Task: estimate the HSE06 result for tin replacing arsenic in cubic GaAs (charge 0, spin 1/2, about C1 symmetry, nucleus: As with 4 Ga at 2.45 to 2.47 Å, 4.05 Å from the atom with the most spin) (remark: probably depends on the cell's size; sensitive to the k-mesh; the isotropic part lacks core polarization; in a test radical the isotropic part was over 25% off the all-electron value).
Answer: smallest-magnitude principal value of the ⁷⁵As hyperfine tensor -5.43 MHz, ⁷⁵As principal hyperfine coupling constant of intermediate magnitude -7.87 MHz and largest-magnitude principal value of the ⁷⁵As hyperfine tensor 58.6 MHz